DFT results

## SnGaScSrBaO3 [No. 57]
DFT (r2SCAN) results
density: 5.46 g/cm³
energy above competing phases: 55 meV/atom
cohesive energy: 5.24 eV/atom
states at Fermi level: 0.05 per eV per atom

## aragonite calcium carbonate(102) surface [No. 62]
DFT (r2SCAN) results
ionization potential: 5.88 eV

## Ba16CuAl6TaSb8S40 [Cm]
HSEsol results
calculated band gap with spin-orbit coupling: 1.67 eV
density: 4.26 g/cm³
energy above competing phases: 18 meV/atom

## In13GdSe21 [No. 146]
r2SCAN+rVV10 results
density: 5.64 g/cm³
energy above competing phases: 15 meV/atom
cohesive energy: 3.49 eV/atom

## SnMgPb2Ca2Te6 [No. 12]
r2SCAN+rVV10 results
net moment: 0.00 μB per atom

## Ag15MgCd8AlGe7Se32 [P1]
HSEsol results
calculated band gap: 0.73 eV

## α-thorium dicarbide(10-1) surface
DFT (r2SCAN) results
surface energy: 1.03 J/m²

## PrSmAl2O6 [R32], (11-20) surface
DFT (r2SCAN) results
surface energy: 1.63 J/m²

## Ba2Ge5N8 [No. 31], against: water
G0W0@r2SCAN results
calculated band gap by G0W0: 3.73 eV

## Ag4Tl5LiS10 [No. 12], neutral point defect V_{Ag}, Ag-rich
r2SCAN+rVV10 results
defect formation energy: 0.83 eV

## Al2Cd2C [No. 166]
DFT (r2SCAN) results
energy of formation: 0.00 eV per atom

## Sr5O4Te [No. 65]
DFT (r2SCAN) results
shear modulus: 31 GPa
Young's modulus: 81 GPa

## Zn12Ni34N11 [No. 38]
DFT (r2SCAN) results
density: 8.23 g/cm³
energy above competing phases: 27 meV/atom
cohesive energy: 4.16 eV/atom
states at Fermi level: 0.55 per eV per atom

## Al4As2S3 [No. 36]
r2SCAN+rVV10 results
volume: 22.6 Å³ per atom

## ordered Ba0.5Sr0.5H2(101) surface [No. 123]
DFT (r2SCAN) results
ionization potential: 4.27 eV

## PdNi2Ta(001) surface [No. 11]
RPBE results
remark: on (001), next to Pd and Ta
energy of H2's fragments side by side in RPBE: -0.42 eV

## ordered Pt2Ga0.5Al0.5Ge [No. 6]
DFT (r2SCAN) results
energy of formation: -0.69 eV per atom

## CuScHf2N4 [P63/mmc], (0001) surface
DFT (r2SCAN) results
remark: may be polar
surface energy: 2.34 J/m²

## Ga2Sr2Se5(001) surface [No. 61]
r2SCAN+rVV10 results
surface energy: 0.65 J/m²

## InSb3O14P2 [No. 166]
a fit to the RPA's screening (on r2SCAN's bands) results
inverse range of the screening: 1.38 Å⁻¹

## Sr3Al2Ge3O12 [Ia-3d]
hybrid DFT (HSE06) results
calculated band gap: 5.30 eV

## monocalcium gallate [No. 227]
DFT (r2SCAN) results
net moment: 0.00 μB per atom

## VLi2Cl6 [No. 148], element: V
r2SCAN+U+V results
mean U by linear response in r2SCAN: 4.48 eV
mean V to the ligands by linear response in r2SCAN: 0.03 eV

## GeOF2 [No. 62]
DD-RSH-CAM with spin-orbit coupling results
calculated band gap: 8.35 eV

## Ca5Lu5Co2Ni14GaSi3 [P-1]
DFT (r2SCAN) results
volume: 15.1 Å³ per atom

## RuCd2Cl6 [No. 12]
hybrid DFT (HSE06) results
calculated least direct gap: 3.28 eV

## Th2Y8Ca2C15 [No. 10]
DFT-PBEsol results
bulk modulus: 101 GPa

## AlY3O6 [No. 148]
r2SCANh results
volume: 13.0 Å³ per atom

## Ga2Ni2Ge [No. 164]
DFT (r2SCAN) results
shear modulus: 66 GPa
Young's modulus: 170 GPa

## Pd5KGe3 [No. 63]
DFT (r2SCAN) results
energy of formation: -0.45 eV per atom

## Rh7Mg4Ge6 [No. 229]
DFT (r2SCAN) results
volume: 15.5 Å³ per atom

## Ta4Zn2AcBa5O18 [No. 10]
DFT (r2SCAN) results
volume: 13.7 Å³ per atom